DFT results

| crystal | space group | theory | remark | result |
|---|---|---|---|---|
| Cu9Au2Zn | P4/mmm | DFT (r2SCAN) | - | density of electronic states at ε_F 0.28 per eV per atom |
| CeTiV2O6 | P1 | hybrid DFT (HSE06) | - | maximum absolute local magnetic moment on V (atomic-sphere integration) 2.11 μB; maximum absolute local magnetic moment on Ce (atomic-sphere integration) 0.94 μB |
| C3H8NaO6P | P21/c | hybrid DFT (HSE06) | - | computed minimum direct band gap 5.99 eV; computed electronic band gap E_g with SOC included 5.99 eV |
| Rh3Te2 | P21/m | DFT (r2SCAN) | - | partial DOS of Rh 4d states at E_F per eV and Rh atom 0.41; partial DOS of Te 5s states at E_F per eV and Te atom 0.022; partial DOS of Te 5p states at E_F per eV and Te atom 0.26 |
| C12H17NO3 | P-1 | r2SCAN+rVV10 | - | effective mass of electrons 2.70 m₀ |
| Cr3Fe3GeAs2 | P-62m | DFT (r2SCAN) | - | nearest-neighbour Fe–As distance 2.40 Å; nearest-neighbour Fe–Ge distance 2.44 Å; nearest-neighbour Cr–Ge distance 2.60 Å |
| Li2AgBiBr6 | C2 | r2SCAN+rVV10 | - | m_e* (18° from a*) 0.78 m₀; m_e*[010] 1.0 m₀; m_e* at 18° from c 2.6 m₀ |
| Tl3Dy3HfS8 | R-3m | r2SCAN+rVV10 shifted to the HSE06 gap | 4f levels left out | computed onset energy in excess of the band gap E_g 1.00 eV; direct-transition absorption onset at α = 10 × 10⁴ cm⁻¹ 3.25 eV; direct absorption coefficient at 589 nm 0.017 per μm; theoretical maximum power conversion efficiency of a 0.5 μm thick solar cell from direct absorption 6.2 % |